Crystal & Symmetry & System & Method & Remark & Result & experiment \\
\hline
Ta2NbCo3Ge2Si & Amm2 & - & GGA-PBE & - & near-E$_{F}$ spin polarization -4.36 %; largest local magnetic moment (spin contribution) 0.409 μB & - \\
O3-NaO$_{2}$Ti & - & zirconium-on-titanium substitution, sublattice concentration 1/7 & DFT-LDA & doubtful & near-E$_{F}$ spin polarization 1.52 %; total magnetic moment per cell 2.889 μB; largest local magnetic moment (spin contribution) 0.404 μB & - \\
tetragonal Co$_{2}$P$_{2}$Sr & I4/mmm & neutral cobalt vacancy defect, 25-atom supercell & GGA-PBEsol & - & near-E$_{F}$ spin polarization 6.61 %; total magnetic moment per cell 1.598 μB; largest local magnetic moment (spin contribution) 0.279 μB & - \\
Al$_{2}$CoCu & - & (110) surface slab, thickness ≈ 10 Å & GGA-PBEsol & doubtful & near-E$_{F}$ spin polarization -16.74 % & - \\
Heusler AlCo$_{2}$V & - & neutral vanadium vacancy defect, 32-atom supercell & r²SCAN & doubtful: the average over energy may be far from the value at the Fermi level itself, and can even change the other way & near-E$_{F}$ spin polarization 62.36 % & - \\
(110) tetragonal FeMoPt$_{2}$ surface & P4/mmm & 7.7 Å thick & GGA-PBEsol & doubtful & near-E$_{F}$ spin polarization -15.59 % & - \\
half-Heusler MnPtSb & - & - & r²SCAN & doubtful: the average over energy may be far from the value at the Fermi level itself, and can even change the other way & near-E$_{F}$ spin polarization 43.80 % & - \\
(100) tetragonal AuCeSb$_{2}$ surface & P4/nmm & 4.4 Å thick & GGA-PBEsol & - & near-E$_{F}$ spin polarization 66.61 %; largest local magnetic moment (spin contribution) 0.739 μB & - \\
(111) L12 FeNi$_{3}$ surface & - & 8.0 Å thick & DFT-LDA & doubtful & near-E$_{F}$ spin polarization -65.49 % & - \\
metallic rhodium & - & (311) surface slab, approx. thickness 11 Å, Co instead of the outermost Rh & r²SCAN & - & near-E$_{F}$ spin polarization -4.82 %; largest local magnetic moment (spin contribution) 2.256 μB & - \\
(010) orthorhombic MnNiP surface & Pnma & 5.2 Å thick & GGA-PBE & - & near-E$_{F}$ spin polarization -12.13 %; largest local magnetic moment (spin contribution) 3.336 μB & - \\
Al$_{2}$Cu & - & (100) surface slab, approx. thickness 9 Å, Co instead of the outermost Al & GGA-PBE & doubtful & near-E$_{F}$ spin polarization -34.88 % & - \\
hexagonal FeSe & P63/mmc & (11-20) surface, 5.7 Å film & GGA-PBE & - & near-E$_{F}$ spin polarization -35.28 %; largest local magnetic moment (spin contribution) 2.280 μB & - \\
(110) tetragonal AlCuInMn surface & P4mm & 8.4 Å thick & GGA-PBE & doubtful & near-E$_{F}$ spin polarization -39.96 % & - \\
spinel magnesium ferrite & - & - & GGA-PBEsol & not the ground state & near-E$_{F}$ spin polarization 3.19 %; largest local magnetic moment (spin contribution) 3.696 μB & ordered moment = 3.89 μB (spinel, for Fe, Fe3+ on tetrahedral A site, 14 mol% Mg on A sites, neutron diffraction) \\
tetragonal Co$_{3}$Ni$_{3}$Sb$_{2}$ & P4mm & copper-on-nickel substitution (next to 4 Co, 4 Ni and 4 Sb), 16.7% Cu-doped & GGA-PBEsol & doubtful: the average over energy may be far from the value at the Fermi level itself, and can even change the other way & near-E$_{F}$ spin polarization -11.84 % & - \\
(110) cubic MnZn surface & Pm-3m & 6.2 Å thick & GGA-PBEsol & doubtful & near-E$_{F}$ spin polarization -56.04 % & - \\
rhombohedral dichromium tritelluride & R-3 & neutral native tellurium interstitial, 30-atom supercell & DFT-LDA & - & near-E$_{F}$ spin polarization 7.14 %; largest local magnetic moment (spin contribution) 2.555 μB & - \\
(110) tetragonal AgAl$_{2}$Co surface & P4/mmm & 4.0 Å thick & GGA-PBEsol & doubtful & near-E$_{F}$ spin polarization -10.53 %; largest local magnetic moment (spin contribution) 0.509 μB & - \\
(110) B2 CoFe surface & - & 11.9 Å thick & GGA-PBEsol & doubtful & near-E$_{F}$ spin polarization -59.58 % & - \\
(110) tetragonal CoFe$_{2}$Pd surface & P4/mmm & 5.7 Å thick & GGA-PBE & doubtful & near-E$_{F}$ spin polarization -59.89 % & - \\
(111) cubic Au$_{3}$Cr surface & Pm-3m & 9.3 Å thick & DFT-LDA & - & near-E$_{F}$ spin polarization 43.26 %; largest local magnetic moment (spin contribution) 3.705 μB & - \\
CrSn$_{2}$ & - & (0001) surface slab, thickness ≈ 7 Å & GGA-PBEsol & doubtful & near-E$_{F}$ spin polarization -0.23 % & - \\
double perovskite Ba2MnMoO6 & Fm-3m & - & r²SCAN & doubtful: the average over energy may be far from the value at the Fermi level itself, and can even change the other way & near-E$_{F}$ spin polarization 30.67 % & - \\
(001) nickel surface & - & 10.6 Å thick & DFT-LDA & - & near-E$_{F}$ spin polarization -82.14 %; largest local magnetic moment (spin contribution) 0.709 μB & - \\
MnPTe$_{3}$ & - & isolated sheet & GGA-PBE & - & near-E$_{F}$ spin polarization 29.11 %; largest local magnetic moment (spin contribution) 3.800 μB & - \\
tetragonal Co$_{3}$Fe$_{2}$Ni$_{3}$ & P-4m2 & platinum-on-cobalt substitution (next to 2 Co, 4 Fe and 6 Ni), sublattice concentration 1/12 & GGA-PBEsol & doubtful: the average over energy may be far from the value at the Fermi level itself, and can even change the other way & near-E$_{F}$ spin polarization -42.63 % & - \\
CoNi3O4 & Cmmm & Ga substituting for Co, 1 in 4 & GGA-PBE & - & near-E$_{F}$ spin polarization -59.15 %; largest local magnetic moment (spin contribution) 2.501 μB & - \\
MnP-type cobalt monoarsenide & - & tin-on-arsenic substitution, sublattice concentration 1/16 & GGA-PBEsol & doubtful: the average over energy may be far from the value at the Fermi level itself, and can even change the other way & near-E$_{F}$ spin polarization 5.61 % & - \\
MnNiAs & F-43m & (110) surface, 10.0 Å film & GGA-PBE & doubtful: the average over energy may be far from the value at the Fermi level itself, and can even change the other way & near-E$_{F}$ spin polarization 69.46 % & - \\
Cu & - & (001) film, about 11 Å thick, with Ni for the outermost Cu & GGA-PBEsol & - & near-E$_{F}$ spin polarization -59.68 %; largest local magnetic moment (spin contribution) 0.449 μB & - \\
(110) tetragonal CrCuFeNi surface & P4mm & 6.9 Å thick & GGA-PBEsol & - & near-E$_{F}$ spin polarization -24.60 %; largest local magnetic moment (spin contribution) 2.842 μB & - \\